Simulation summary

BaAlBO4 in P21/c by r²SCAN → density ρ 3.80 g cm⁻³, E_hull (compound itself excluded from the hull) 108 meV atom⁻¹, cohesive energy (E_coh) 6.32 eV atom⁻¹